When Fe2OBr4 (C2/m) is calculated with r2SCAN+U+rVV10, the theoretical density is 3.51 g/cm³.